DFT results

[r2SCAN] α-quartz SiO₂ in #154, Tc substituting for Si (Tc(Si)), net spin 2 μB at charge +1 and 1 μB at charge 0 (remark: the spin is unsure): mass-weighted displacement ΔQ between the charge states (+1/0) = 3.11 amu^½ Å, largest displacement of an atom between the charge states (+1/0) = 0.37 Å
[r2SCAN] c-BN, Mn substituting for B (Mn(B)), net spin 4 μB at charge 0 and 5 μB at charge -1: mass-weighted displacement ΔQ between the charge states (0/-1) = 0.61 amu^½ Å, largest displacement of an atom between the charge states (0/-1) = 0.06 Å
[DD-r2SCAN] ordered Hf₀.₅Zr₀.₅O₂ in #7, vacancy-Ga pair (V(O)–Ga(Hf)), on the O site with 2 Hf + 1 Zr neighbours at a mean 2.11 Å, net spin 1 μB at charge -2 and 0 μB at charge -3 (remark: it has rearranged away from the named sites): mass-weighted displacement ΔQ between the charge states (-2/-3) = 3.27 amu^½ Å, largest displacement of an atom between the charge states (-2/-3) = 0.28 Å
[DD-r2SCAN] zinc-blende ZnSe, P substituting for Se (P(Se)), net spin 0 μB at charge +1 and 1 μB at charge 0: mass-weighted displacement ΔQ between the charge states (+1/0) = 13.04 amu^½ Å, largest displacement of an atom between the charge states (+1/0) = 0.81 Å
[r2SCAN] InGaZnO4 in P2/m, Mg on Zn's site next to N on O's site, with its cations ordered, on the O site with 2 Ga + 2 Zn neighbours at a mean 2.03 Å, net spin 1 μB at charge 0 and 0 μB at charge -1 (remark: the pair isn't bound at some charges): mass-weighted displacement ΔQ between the charge states (0/-1) = 2.98 amu^½ Å, largest displacement of an atom between the charge states (0/-1) = 0.20 Å
[r2SCAN] corundum (aluminum(III) oxide), Bi on the Al site, overall spin moment 1 μB when the defect charge is -1, 0 μB when it is -2: mass-weighted displacement ΔQ between the charge states (-1/-2) = 2.76 amu^½ Å, largest displacement of an atom between the charge states (-1/-2) = 0.26 Å
[HSE06] oxygen vacancy (V_O) in the vicinity of the Si₂N₂O/Si(001) interface, 4.0 Å into the amorphous Si2N2O from interface 1, at a site bonded to 2 Si (remark: one site in one model; a metastable level; this method missed its lab check): mass-weighted displacement ΔQ between the charge states (+2/+1) = 3.1 amu^½ Å
[HISS] 4H-SiC in P63mc, Cl on C's site next to interstitial F, on the quasi-cubic site of C, net spin 0 μB at charge +2 and 1 μB at charge +1: mass-weighted displacement ΔQ between the charge states (+2/+1) = 1.63 amu^½ Å, largest displacement of an atom between the charge states (+2/+1) = 0.26 Å
[HSE06] baddeleyite-type HfO₂, vacancy-Si pair (V(O)–Si(Hf)), on the O site with 3 Hf neighbours at a mean 2.08 Å, net spin 0 μB at charge 0 and 1 μB at charge -1: mass-weighted displacement ΔQ between the charge states (0/-1) = 5.43 amu^½ Å, largest displacement of an atom between the charge states (0/-1) = 0.63 Å
[HSE06] an O vacancy near the interface of GeO2 on Ge(110), 0.6 Å into the amorphous GeO2 from interface 1, at a site bonded to 2 Ge (remark: one site in one model; one charge is only metastable; this method missed its lab check; includes rebonding): mass-weighted displacement ΔQ between the charge states (+2/0) = 21.8 amu^½ Å
[HISS] ZB InP, Tc substituting for In (Tc(In)), net spin 1 μB at charge +1 and 0 μB at charge 0: mass-weighted displacement ΔQ between the charge states (+1/0) = 1.40 amu^½ Å, largest displacement of an atom between the charge states (+1/0) = 0.04 Å
[r2SCAN] monoclinic ZrO₂ in #14, Mg substituting for Zr (Mg(Zr)), net spin 0 μB at charge 0 and 1 μB at charge -1 (remark: one charge is never the lowest (negative U)): mass-weighted displacement ΔQ between the charge states (0/-1) = 5.28 amu^½ Å, largest displacement of an atom between the charge states (0/-1) = 0.80 Å
[HSE06] F_i near the a-Al₂O₃/a-InGaZn₄O₇ interface, 5.3 Å into the amorphous Al2O3 from interface 1, bonded to 2 Al at charge +1, bonded to 1 Al at charge -1 (remark: one site in one model; the glass itself may hold the carrier; includes a wider rearrangement of the stack; involves a charge at which the stack's own anions bond to each other; its depth differs with its charge; this method missed its lab check; includes rebonding): mass-weighted displacement ΔQ between the charge states (+1/-1) = 23.2 amu^½ Å
[HISS] 2H-AlN, Mo substituting for Al (Mo(Al)), net spin 1 μB at charge +2 and 2 μB at charge +1: mass-weighted displacement ΔQ between the charge states (+2/+1) = 1.14 amu^½ Å, largest displacement of an atom between the charge states (+2/+1) = 0.09 Å
[DD-r2SCAN] diamond cubic Si, Cr-In pair (Crᵢ–In(Si)), net spin 4 μB at charge +1 and 5 μB at charge 0: mass-weighted displacement ΔQ between the charge states (+1/0) = 1.53 amu^½ Å, largest displacement of an atom between the charge states (+1/0) = 0.10 Å
[HSE06] N on O's site near the interface of amorphous HfO2 on amorphous SiO2, 1.3 Å into the amorphous HfO2 from interface 1, at a site bonded to 3 Hf (remark: one site in one model; includes a wider rearrangement of the stack; this method missed its lab check; includes rebonding): mass-weighted displacement ΔQ between the charge states (+2/-1) = 27.8 amu^½ Å